Simulation summary

Within HISS, a cobalt-on-nickel substitution (site 2 of 2) in TiNi3Si8 [#166] (1 in 12) is found to have a DOS near EF (about ±0.4 eV) of 0.218 states/eV per atom.
Within HISS, Cu7GaAl4 [#2] is found to have a DOS near EF (about ±0.4 eV) of 0.170 states/eV per atom.
A zinc-on-aluminum substitution in V2Rh9Al [#123] (1 in 4) was studied in r²SCAN+SOC, where its DOS near EF (about ±0.4 eV) equals 0.777 states/eV per atom.
A mercury-on-gallium substitution in Cr3GaN [#166] (1 in 7) was studied in HSE06 hybrid DFT, where its DOS near EF (about ±0.4 eV) equals 0.591 states/eV per atom.
Within OFR2, MgSc3N [#1] is found to have a DOS near EF (about ±0.4 eV) of 0.930 states/eV per atom.
Within r²SCAN+rVV10, Y2Zn6Ge3 [#189] is found to have a DOS near EF (about ±0.4 eV) of 0.160 states/eV per atom.
A neutral calcium interstitial in CaNiGa4 [#51] (24-atom cell) was studied in HSE06 hybrid DFT, where its DOS near EF (about ±0.4 eV) equals 0.272 states/eV per atom.
Within r2SCAN meta-GGA, a neutral indium-site vacancy (8-fold site) in Ca3Zn8In3 [#12] (28-atom cell) is found to have a DOS near EF (about ±0.4 eV) of 0.418 states/eV per atom.